First-principles data

A neutral O vacancy (site 3 of 4) in GeSiO4 (P21) (24-atom cell, from the pure elements) was studied in SevenNet-0+D3(BJ) (machine-learned potential), where its formation energy equals 5.24 eV.
Within PBEsol, a neutral Sn interstitial in RbSn2AsBr2 (P-6m2) (24-atom cell, from the pure elements) (remark: doubtful) is found to have a formation energy of 0.70 eV.
Within PBE, the point defect Si_Sn× in Sn₂GeSiO₈ (C2) (24-atom supercell, elemental reference states) is found to have a formation energy of -4.32 eV.
Within rev-vdW-DF2, the point defect Vac_Mo× in ordered W₀.₈Mo₀.₂N (P6̄m2) (40-atom supercell, elemental reference states) (remark: doubtful: it includes the strain energy of another functional's geometry) is found to have a formation energy of -0.88 eV.
A neutral Si vacancy (site 1 of 7) in SnSi7 (P3m1) (32-atom cell, Sn-rich) was studied in PBE (remark: doubtful: it includes the strain energy of another functional's geometry), where its formation energy equals 3.16 eV.
Within revPBE, the point defect Vac_Ga× in ScGaAlN₃ (Imm2) (30-atom supercell, elemental reference states) (remark: doubtful: it includes the strain energy of another functional's geometry) is found to have a formation energy of 4.66 eV.
Within PBEsol, the point defect S_Se× (next to 4 Zn) in HgZnSSe (P3m1) (32-atom supercell, elemental reference states) is found to have a formation energy of -0.20 eV.
The point defect Vac_Sb× in SbSeBr (Pnma) (24-atom supercell, elemental reference states) was studied in PBE+D3(BJ), where its formation energy equals 2.43 eV.